Calculated properties

With r2SCAN, we obtain for Y2La4Pd3Pt3 (space group I4/mmm) an enthalpy of formation of -1.01 eV/atom.

Calculations on tetragonal Ag₂GaInS₄ (space group I4̄2m) with PET-OMat-S (machine-learned potential) yield a volume per atom of 23.6 A^3/atom.

Calculations on Au2AgAl (space group Immm) with HSE06 (remark: without LO-TO splitting) yield a top zone-centre optical mode of 237 1/cm.

With LAK, we obtain for cubic P₃SSc₄ (space group Pm3̄m) an average DOS within approximately ±0.4 eV of the Fermi level of 0.220 states/eV per atom.

With HSE06, we obtain for hexagonal magnesium boron nitride (-3% isotropic strain within the (0001) plane) a calculated band gap of 2.97 eV.

With HSE06, we obtain for RbMgCl3 (space group Pm-3m) (+1% biaxial strain in the (110) plane, other dimensions held) a calculated band gap of 5.53 eV.

With LDA, we obtain for tetragonal Mn₃Nb₂Sc (space group P4/mmm) (pressure: 2 GPa) (remark: doubtful: the result may owe much to the strain of another method's geometry) an average DOS within approximately ±0.2 eV of the Fermi level of 0.951 states/eV per atom, a spin polarization near the Fermi level of -43.41 % and a largest single-site spin moment (m_max) of 0.871 μB.

With PBEsol, we obtain for tetragonal CuGe₂MnY (space group I4̄m2) a frequency of the lowest Γ-point optical mode (negative values denote imaginary frequencies) of 106.5 1/cm.